Computed values

Within r2SCAN+rVV10 with HSE06 band edges, In on Cd's site in HgCd3Cl8 (R-3m) (in equilibrium with the phases into which the crystal would decompose) (remark: further charges may be stable) is found to have a ΔE_f(q = +1) with the Fermi energy at the VBM of -1.79 eV and a ΔE_f(q = -1) with the Fermi energy at the VBM of 4.86 eV.

Within r2SCAN with HSE06 band edges, a S vacancy (V(S)) in ordered CuGaSe0.5S1.5 (C2) (site 4c at 0.25 0.24 0.25, in the growth that favours it most) (remark: further charges may be stable) is found to have a ΔE_f(q = 0) with the Fermi energy at the VBM of 1.70 eV, a ΔE_f(q = -1) with the Fermi energy at the VBM of 3.16 eV and a ΔE_f(q = -2) with the Fermi energy at the VBM of 4.94 eV.

A Se antisite on the F site (Se(F)) in lanthanum fluoride selenide (P63/mmc) (in the growth that favours it most) was studied in r2SCAN with HSE06 band edges, where its ΔE_f(q = +3) with the Fermi energy at the VBM equals -0.22 eV, its ΔE_f(q = +2) with the Fermi energy at the VBM equals 0.28 eV, its ΔE_f(q = +1) with the Fermi energy at the VBM equals 0.88 eV, its ΔE_f(q = 0) with the Fermi energy at the VBM equals 2.56 eV and its ΔE_f(q = -1) with the Fermi energy at the VBM equals 3.83 eV.

Mg on the Cu site (Mg(Cu)) in AgCuZnSnTe4 (I-4) (in the growth that favours it most) was studied in r2SCAN+rVV10 with HSE06 band edges, where its ΔE_f(q = +1) with the Fermi energy at the VBM equals 0.38 eV and its ΔE_f(q = 0) with the Fermi energy at the VBM equals 0.81 eV.